Calculated properties

We ran HISS on a Si dangling bond (backed by three Si, a model of the Pb1 centre) near the interface of SiO₂/Si(001) interface (model 3) (z = 1.1 Å into Si, with z = 0 at interface 1) (remark: one site in one model; shallow levels aren't counted) and found that its stable charge with the Fermi level at the VBM of Si is 1 e and its stable charge with the Fermi level at the CBM of Si is 0.00 e.
We ran HISS on an O vacancy near the interface of HfO₂ on SiO₂ on Si(001) (2.1 Å into the amorphous SiO2 from interface 2, the first interface of SiO2 with HfO2, at a site bonded to 2 Si) (remark: one site in one model; shallow levels aren't counted; includes a wider rearrangement of the stack) and found that its stable charge with the Fermi level at the VBM of Si is 2 e and its stable charge with the Fermi level at the CBM of Si is 0.00 e.
When H interstitial near the Si(001) interface with Si₄O₅N₂ (2.4 Å deep in the Si from interface 1, bonds to 2 Si at charge +1 vs. 1 Si at charge -1) is calculated with HISS (remark: one site in one model; shallow levels aren't counted; its depth differs with its charge), the stable charge with the Fermi level at the VBM of Si is 1 e and the stable charge with the Fermi level at the CBM of Si is -1 e.
We ran HISS on interstitial H near the interface of Hf0.5Zr0.5O2/SiO2 on Si(001) (1.0 Å into the Si from interface 1, the upper (001) face of Si against SiO2, bonded to 2 Si at charge +1, bonded to 1 Si at charge -1) (remark: one site in one model; shallow levels aren't counted; its depth differs with its charge) and found that its stable charge with the Fermi level at the VBM of Si is 1 e and its stable charge with the Fermi level at the CBM of Si is -1 e.
We ran HSE06 on Si DB with Si_2O backbonding near the HfO₂/Si(001) interface (d = 0.5 Å into Si, interface 1: upper Si(001)/HfO₂) (remark: one site in one model; shallow levels aren't counted) and found that its stable charge with the Fermi level at the VBM of Si is 1 e and its stable charge with the Fermi level at the CBM of Si is -1 e.
We ran TASK on interstitial H near the interface of Si3N4 on Si(001) (0.3 Å into the Si from interface 2, bonded to 1 N at charge +1, bonded to 1 Si at charge -1) (remark: one site in one model; shallow levels aren't counted) and found that its stable charge with the Fermi level at the VBM of Si is 1 e and its stable charge with the Fermi level at the CBM of Si is -1 e.